{"formula": "In-Zn-O in the amorphous phase (In:Zn at. ratio 1:5)", "case": "H atom (neighbours Zn at 1.63 Å (which has 3 O), In at 2.09 Å (4 O); nearest O at 2.82 and 2.85 Å) at an O vacancy holding two H (charge 0; as two H on metals; the missing O was bonded to 2 In and 2 Zn; nearest metals Zn at 2.1 Å, Zn at 2.1 Å, In at 2.2 Å, In at 2.8 Å and Zn at 3.2 Å)", "xc": "HSE06 on r2SCAN geometries", "remark": "such values missed their lab check, which had only other elements; a learned potential made the glass", "²H quadrupole coupling constant C_Q [MHz]": 0.060, "asymmetry ηQ of the quadrupole coupling tensor": 0.26}
{"formula": "In-Zn-O in the amorphous phase (In:Zn at. ratio 2:1)", "case": "H atom (of a hydroxyl; nearest O at 0.967 and 2.71 Å; its O has Zn at 2.02 Å (which has 4 O), Zn at 2.09 Å (4 O), In at 2.33 Å (6 O)) at interstitial H (charge +1; as a hydroxyl; nearest metals Zn at 2.4 Å, Zn at 2.5 Å, Zn at 2.5 Å, In at 2.8 Å and Zn at 2.9 Å)", "xc": "LAK on r2SCAN geometries", "remark": "such values missed their lab check, which had only other elements; a learned potential made the glass", "²H quadrupole coupling constant C_Q [MHz]": 0.304, "asymmetry ηQ of the quadrupole coupling tensor": 0.01}
{"formula": "a-In–Ga–Zn–O with cation ratio In:Ga:Zn = 1:1:4", "case": "H atom (neighbours Zn at 1.64 Å (which has 2 O), Zn at 1.71 Å (4 O); nearest O at 2.57 and 2.82 Å) at an O vacancy with one H 2.9 Å away (charge -1; as H on metal; the missing O was bonded to 4 Zn; the metals nearest to the vacant site are Zn at 1.1 Å, Zn at 1.6 Å, Zn at 2.2 Å, Zn at 3.2 Å and Zn at 3.3 Å)", "xc": "LAK on r2SCAN geometries", "remark": "such values missed their lab check, which had only other elements; a learned potential made the glass; metals trap two of the electrons, and in HSE06 such forms are almost never as stable as charge +1; includes a lasting rearrangement of the glass", "²H quadrupole coupling constant C_Q [MHz]": 0.067, "asymmetry ηQ of the quadrupole coupling tensor": 0.38}
{"formula": "amorphous In-Ga-Zn oxide (In:Ga:Zn = 1:4:1)", "case": "H atom (neighbours In at 1.75 Å (which has 5 O); nearest O at 2.40 and 2.48 Å) at interstitial H (charge -1; as H on metal; nearest metals In at 1.7 Å, Ga at 2.6 Å, In at 2.7 Å, Ga at 2.8 Å and Zn at 2.8 Å)", "xc": "HSE06 on r2SCAN geometries", "remark": "such values missed their lab check, which had only other elements; a learned potential made the glass; usually not the lowest form at this charge", "²H quadrupole coupling constant C_Q [MHz]": 0.058, "asymmetry ηQ of the quadrupole coupling tensor": 0.10}
{"formula": "a-In–Ga–Zn–O with cation ratio In:Ga:Zn = 3:1:1", "case": "H atom (neighbours Zn at 1.63 Å (which has 3 O), In at 1.77 Å (4 O); nearest O at 2.36 and 2.53 Å) at an O vacancy holding one H (charge -1; as H on metal; the missing O was bonded to 2 In and 2 Zn; nearest metals Zn at 1.7 Å, In at 1.9 Å, Zn at 2.2 Å, In at 2.4 Å and Zn at 3.3 Å)", "xc": "LAK on r2SCAN geometries", "remark": "such values missed their lab check, which had only other elements; a learned potential made the glass; it may ionize in a larger cell; metals trap two of the electrons, and in HSE06 such forms are almost never as stable as charge +1", "²H quadrupole coupling constant C_Q [MHz]": 0.097, "asymmetry ηQ of the quadrupole coupling tensor": 0.19}
{"formula": "In-Ga-O in the amorphous phase (In:Ga at. ratio 3:1)", "case": "H atom (neighbours In at 1.88 Å (which has 4 O), In at 2.07 Å (5 O); nearest O at 2.60 and 2.75 Å) at an O vacancy holding one H (charge +1; as H on metal; the missing O was bonded to 4 In; nearest metals In at 2.0 Å, In at 2.2 Å, In at 2.4 Å, In at 2.6 Å and In at 3.3 Å)", "xc": "r2SCAN meta-GGA", "remark": "such values missed their lab check, which had only other elements; a learned potential made the glass", "²H quadrupole coupling constant C_Q [MHz]": 0.043, "asymmetry ηQ of the quadrupole coupling tensor": 0.27}
{"formula": "Ga-Zn-O in the amorphous phase (Ga:Zn at. ratio 2:1)", "case": "H atom (neighbours Zn at 1.63 Å (which has 3 O), Ga at 1.77 Å (4 O); nearest O at 2.35 and 2.54 Å) at an O vacancy holding two H (charge 0; as two H on metals; the missing O was bonded to 2 Ga and 2 Zn; nearest metals Zn at 1.7 Å, Ga at 2.0 Å, Ga at 2.2 Å, Zn at 2.4 Å and Zn at 3.5 Å)", "xc": "r2SCAN meta-GGA", "remark": "such values missed their lab check, which had only other elements; a learned potential made the glass", "²H quadrupole coupling constant C_Q [MHz]": 0.069, "asymmetry ηQ of the quadrupole coupling tensor": 0.24}
{"formula": "Ga-Zn-O in the amorphous phase (Ga:Zn at. ratio 1:1)", "case": "H atom (neighbours Ga at 1.54 Å (which has 3 O); nearest O at 2.24 and 2.56 Å) at interstitial H (charge -1; as H on metal; nearest metals Ga at 1.5 Å, Zn at 2.8 Å, Zn at 2.9 Å, Ga at 3.1 Å and Ga at 3.2 Å)", "xc": "r2SCAN meta-GGA", "remark": "such values missed their lab check, which had only other elements; a learned potential made the glass; usually not the lowest form at this charge", "²H quadrupole coupling constant C_Q [MHz]": 0.073, "asymmetry ηQ of the quadrupole coupling tensor": 0.05}
{"formula": "amorphous In-Ga oxide (In:Ga = 2:1)", "case": "H atom (of a hydroxyl; nearest O at 1.014 and 1.52 Å; its O has Ga at 1.86 Å (which has 5 O), Ga at 1.96 Å (6 O)) at an O vacancy holding two H (charge +2; as one H on metal and a hydroxyl; the missing O was bonded to 1 In and 2 Ga; nearest metals Ga at 1.8 Å, Ga at 2.0 Å, In at 2.6 Å, In at 3.3 Å and In at 3.3 Å)", "xc": "HSE06 on r2SCAN geometries", "remark": "such values missed their lab check, which had only other elements; a learned potential made the glass; includes a lasting rearrangement of the glass", "²H quadrupole coupling constant C_Q [MHz]": 0.157, "asymmetry ηQ of the quadrupole coupling tensor": 0.17}
{"formula": "a-In–Ga–Zn–O with cation ratio In:Ga:Zn = 5:1:3", "case": "H atom (of a hydroxyl; nearest O at 0.965 and 2.15 Å; its O has In at 2.20 Å (which has 5 O), In at 2.21 Å (6 O), Zn at 2.38 Å (5 O)) at interstitial H (charge -1; as a hydroxyl; nearest metals Zn at 2.6 Å, Zn at 2.6 Å, In at 2.6 Å, In at 2.6 Å and Ga at 2.7 Å)", "xc": "r2SCAN meta-GGA", "remark": "such values missed their lab check, which had only other elements; a learned potential made the glass; metals trap two of the electrons, and in HSE06 such forms are almost never as stable as charge +1; includes a lasting rearrangement of the glass", "²H quadrupole coupling constant C_Q [MHz]": 0.299, "asymmetry ηQ of the quadrupole coupling tensor": 0.02}
{"formula": "In-Ga-O in the amorphous phase (In:Ga at. ratio 1:2)", "case": "H atom (neighbours In at 1.80 Å (which has 5 O), In at 2.11 Å (6 O); nearest O at 2.49 and 2.52 Å) at an O vacancy with one H 2.3 Å away (charge -1; as H on metal; the missing O was bonded to 1 In and 3 Ga; the metals nearest to the vacant site are Ga at 1.6 Å, Ga at 1.7 Å, Ga at 2.3 Å, In at 2.7 Å and Ga at 3.3 Å)", "xc": "HSE06 on r2SCAN geometries", "remark": "such values missed their lab check, which had only other elements; a learned potential made the glass; metals trap two of the electrons, and in HSE06 such forms are almost never as stable as charge +1", "²H quadrupole coupling constant C_Q [MHz]": 0.048, "asymmetry ηQ of the quadrupole coupling tensor": 0.42}
{"formula": "amorphous In-Ga oxide (In:Ga = 1:1)", "case": "H atom (neighbours In at 1.82 Å (which has 5 O), In at 2.44 Å (5 O); nearest O at 2.49 and 2.55 Å) at an O vacancy holding one H (charge -1; as H on metal; the missing O was bonded to 3 In and 1 Ga; nearest metals In at 1.6 Å, Ga at 1.7 Å, In at 2.4 Å, In at 2.4 Å and Ga at 3.6 Å)", "xc": "r2SCAN meta-GGA", "remark": "such values missed their lab check, which had only other elements; a learned potential made the glass; metals trap two of the electrons, and in HSE06 such forms are almost never as stable as charge +1", "²H quadrupole coupling constant C_Q [MHz]": 0.045, "asymmetry ηQ of the quadrupole coupling tensor": 0.18}
{"formula": "Ga-Zn-O in the amorphous phase (Ga:Zn at. ratio 1:5)", "case": "H atom (of a hydroxyl; nearest O at 0.987 and 1.73 Å; its O has Zn at 2.01 Å (which has 4 O), Zn at 2.04 Å (4 O), Zn at 2.24 Å (5 O)) at interstitial H (charge -1; as a hydroxyl; nearest metals Zn at 2.3 Å, Zn at 2.3 Å, Ga at 2.4 Å, Zn at 2.4 Å and Zn at 2.6 Å)", "xc": "HSE06 on r2SCAN geometries", "remark": "such values missed their lab check, which had only other elements; a learned potential made the glass; it may ionize in a larger cell; metals trap two of the electrons, and in HSE06 such forms are almost never as stable as charge +1", "²H quadrupole coupling constant C_Q [MHz]": 0.224, "asymmetry ηQ of the quadrupole coupling tensor": 0.09}
{"formula": "a-In–Ga–Zn–O with cation ratio In:Ga:Zn = 2:1:3", "case": "H atom (neighbours In at 1.77 Å (which has 4 O); nearest O at 2.39 and 2.48 Å) at interstitial H (charge -1; as H on metal; nearest metals In at 1.8 Å, Zn at 2.4 Å, Zn at 2.5 Å, In at 2.8 Å and Zn at 3.0 Å)", "xc": "r2SCAN meta-GGA", "remark": "such values missed their lab check, which had only other elements; a learned potential made the glass; usually not the lowest form at this charge", "²H quadrupole coupling constant C_Q [MHz]": 0.050, "asymmetry ηQ of the quadrupole coupling tensor": 0.04}
{"formula": "a-In–Ga–Zn–O with cation ratio In:Ga:Zn = 1:2:1", "case": "H atom (neighbours Zn at 1.54 Å (which has 3 O), Ga at 1.74 Å (4 O); nearest O at 2.28 and 2.45 Å) at an O vacancy with one H 3.9 Å away (charge -1; as H on metal; the missing O was bonded to 2 Ga and 1 Zn; the metals nearest to the vacant site are Ga at 1.3 Å, Ga at 2.1 Å, In at 2.1 Å, Ga at 3.3 Å and Ga at 3.4 Å)", "xc": "r2SCAN meta-GGA", "remark": "such values missed their lab check, which had only other elements; a learned potential made the glass; metals trap two of the electrons, and in HSE06 such forms are almost never as stable as charge +1", "²H quadrupole coupling constant C_Q [MHz]": 0.087, "asymmetry ηQ of the quadrupole coupling tensor": 0.33}
{"formula": "a-In–Ga–Zn–O with cation ratio In:Ga:Zn = 2:1:1", "case": "H atom (neighbours In at 1.75 Å (which has 4 O); nearest O at 2.59 and 2.73 Å; H at 2.29 Å) at two interstitial H from a split H2 (charge 0; as one H on metal and a hydroxyl; the metals nearest to either H are In at 1.7 Å, Zn at 2.5 Å, Ga at 2.6 Å, In at 2.6 Å and Ga at 3.0 Å)", "xc": "r2SCAN meta-GGA", "remark": "such values missed their lab check, which had only other elements; a learned potential made the glass; the structure isn't a minimum in HSE06", "²H quadrupole coupling constant C_Q [MHz]": 0.054, "asymmetry ηQ of the quadrupole coupling tensor": 0.10}